DFT results

Compound & System & Theory & Remark & Result \\
\hline
InGaZnO4 (amorphous) & Ga atom (bonded to 4 O; 3.54 Å from the defect) at an O vacancy holding one H (charge +1; as H on metal; the missing O was bonded to 1 In, 2 Ga and 1 Zn; nearest metals Zn at 2.0 Å, Ga at 2.2 Å, In at 2.3 Å, Zn at 3.3 Å and Ga at 3.4 Å) & r2SCAN & such values missed their lab check; a learned potential made the glass; includes a lasting rearrangement of the glass & ⁷¹Ga quadrupole coupling constant (C_Q) -16.1 MHz; η_Q 0.58 \\
amorphous oxide with a metal composition of In:Ga:Zn = 1:3:2 & Ga atom (bonded to 5 O; to 4 O without the defect; 3.39 Å from the defect) at interstitial H (charge -1; as a hydroxyl; nearest metals Zn at 2.6 Å, Ga at 2.6 Å, Ga at 2.7 Å, In at 3.3 Å and In at 3.3 Å) & HSE06 on r2SCAN geometries & such values missed their lab check; a learned potential made the glass; metals trap two of the electrons, and in HSE06 such forms are almost never as stable as charge +1 & ⁷¹Ga quadrupole coupling constant (C_Q) -30.6 MHz \\
Ga2O3 (amorphous) & Ga atom (with a share of the trapped electrons; neighbours O at 1.88, 1.94 and 1.95 Å; nearest metal Ga at 2.43 Å; 3.97 Å from the defect) at interstitial H (charge -1; as a hydroxyl; nearest metals Ga at 2.4 Å, Ga at 2.4 Å, Ga at 2.5 Å, Ga at 2.8 Å and Ga at 3.2 Å) & LAK on r2SCAN geometries & such values missed their lab check; a learned potential made the glass; metals trap two of the electrons, and in HSE06 such forms are almost never as stable as charge +1; includes a lasting rearrangement of the glass & ⁷¹Ga quadrupole coupling constant (C_Q) -28.3 MHz; η_Q 0.51 \\